First-principles data

Formula  Space group  System  Method  Remark  Formation energy from the elements [eV per atom]  lab value
ordered In$_{0.2}$Al$_{0.8}$P$_{0.5}$Sb$_{0.2}$As$_{0.3}$  Cm  -  DFT (PBEsol)  -  -0.35  -
Re$_2$N  P6$_3$/mmc  -  revPBE  doubtful: it includes the strain energy of another functional's geometry  -0.01  Re2N (phase not stated): formation enthalpy = 1 kcal/mol (298 K)
GaS  R3m  atomically thin sheet, 1 layer  PET-MAD-S 1.6+D3(BJ) (machine-learned potential)  -  -0.80  -
chalcopyrite CdGeP$_2$  I-42d  -  DFT (PBEsol)  -  -0.09  formation enthalpy = -97.2 kJ/mol
Pb4SnS5  Immm  -  MACE-MPA-0 (machine-learned potential)  -  -0.51  -
ordered Al$_{0.75}$In$_{0.25}$P$_{0.5}$As$_{0.5}$  P1  -  r2SCAN meta-GGA  -  -0.60  -
ZrTiSn3Se10  Cm  -  r2SCAN+D3(BJ)  -  -0.79  -
ordered Hf$_{0.25}$Zr$_{0.5}$Ti$_{0.25}$N  P4/mmm  -  PET-MAD-S 1.6 (machine-learned potential)  -  -1.93  -
ordered Sn$_{0.25}$Si$_{0.75}$O$_2$  Immm  -  DFT (PBEsol)  doubtful: it includes the strain energy of another functional's geometry  -2.45  -
Mo4SOSe3Te3  Pm  -  DFT-LDA  doubtful: it includes the strain energy of another functional's geometry  -0.60  -
TiCo$_2$Al$_2$  I4mm  -  DFT (PBEsol)  -  -0.52  -
IrNi3GeSi3  Pm  -  vdW-DF  doubtful: it includes the strain energy of another functional's geometry  -0.28  -
ordered Hf$_{0.5}$Zr$_{0.5}$STe  Pm  -  PBE+D3(BJ)  -  -1.26  -
ordered Mg$_{0.25}$Zn$_{0.75}$O  R3m  -  SevenNet-0 (machine-learned potential)  -  -1.76  -
Ni$_2$Pt$_4$Si$_3$  Amm2  -  r2SCAN meta-GGA  doubtful: it includes the strain energy of another functional's geometry  -0.59  -
ZrTiTe4  P2/m  sheet, 1 layer  MACE-MPA-0 (machine-learned potential)  doubtful: it includes the strain energy of another functional's geometry  -0.79  -
PtNiSi$_2$  Pmc2$_1$  -  DFT (PBEsol)  -  -0.66  -
B4AlSbAs4  Cm  -  DFT (PBE)  -  0.08  -
HfTaSi$_4$  P2$_1$/m  -  DFT (PBEsol)  -  -0.50  -
ZrNi$_4$As$_2$  P4$_2$/mnm  -  DFT-LDA  doubtful: it includes the strain energy of another functional's geometry  -0.61  -
Ta3Ge5Si  C2  -  DFT (PBEsol)  -  -0.36  -
L12 Pt$_3$Cd  -  -  r2SCAN+rVV10  doubtful: it includes the strain energy of another functional's geometry  -0.22  -
Cd2Al3CrS8  R-3m  -  WC  doubtful: it includes the strain energy of another functional's geometry  -0.98  -
ordered Hf$_{0.75}$Ti$_{0.25}$O$_2$  I-42m  -  MACE-MPA-0 (machine-learned potential)  -  -3.56  -